DFT results

| Crystal | Case | Functional | Remark | Result |
|---|---|---|---|---|
| elementary step cyclo[CCH(O)CH2CH2CCHCH2CH2]* + O* -> cyclo[CCH(O)CH2CH2CCHCH2CH]* + OH* on the Rh(111) surface | - | optB88-vdW//rev-vdW-DF2 | the same calculation in rev-vdW-DF2 missed its lab check; only an estimate, as no saddle converged | activation barrier from the separately adsorbed reactants 1.14 eV |
| reaction Ir(MeCp)(cod)* + O* → Ir(cod)* + cyclo[C(CH3)(O)CHCHCHCH]* on Ir(211) | cod: 1,5-cyclooctadiene | optB88-vdW//rev-vdW-DF2 | the same calculation in rev-vdW-DF2 missed its lab check; the saddle is only one stage's, and another may be higher; a much lower path may exist; DFT didn't follow the whole path | activation barrier from the separately adsorbed reactants 2.68 eV |
| surface reaction NH3(ads) + O(ads) → NH2(ads) + OH(ads) on Ru(10-15) bearing 8.9 preadsorbed O per nm² | surface cell area 1.35 nm² | rev-vdW-DF2 | this method missed its lab check on clean surfaces' barriers; the layer rearranges into a higher form than its reference, and a lower one may exist; the search may have missed a lower arrangement of the layer | activation barrier from the separately adsorbed reactants 1.16 eV; reverse activation barrier from the separately adsorbed products 1.21 eV; energy of the transition state less that on the clean surface, both relative to the gas 1.27 eV |
| surface reaction Ti(N(CH3)2)2Cl2(ads) + AlI3(ads) → Ti(N(CH3)2)2Cl(ads) + AlClI3(ads) on aluminum-terminated Al3Ti(110) | - | rev-vdW-DF2 | this method missed its lab check; the program warned about an electronic state; only an estimate, as no saddle converged; further bonds break past the saddle | activation barrier from the separately adsorbed reactants 1.40 eV |
| the reaction MoO2Cl2* + SiH3* → MoO2Cl* + SiH3Cl* on Mo(111) | - | rev-vdW-DF2 | this method missed its lab check; only an estimate, as no saddle converged | activation barrier from the separately adsorbed reactants 2.80 eV |
| reaction Ni(tmeda)* + O* → Ni(CH3N(CH3)CH2CHN(CH3)CH3)* + OH* on Ni(111) | tmeda: tetramethylethylenediamine | rev-vdW-DF2 | this method missed its lab check; a lower minimum lies just before the saddle | activation barrier from the separately adsorbed reactants 1.70 eV |
| surface step CHCHCHCHCHO* + O* → CHCHCHCCHO* + OH* on the (111) face of copper | - | rev-vdW-DF2 | this method missed its lab check | activation barrier from the separately adsorbed reactants 0.93 eV |
| HBr_ads + O_ads -> OH_ads + Br_ads on t-MoSi2(112) (Si-terminated) | - | RPBE//rev-vdW-DF2 | the surface itself rearranges | activation barrier from the separately adsorbed reactants 0.02 eV |
| surface reaction TiF4* + AlCl3* → AlCl3F* + TiF3* on the Al-terminated γ-TiAl(110) surface | - | RPBE//rev-vdW-DF2 | - | activation barrier from the separately adsorbed reactants 0.97 eV |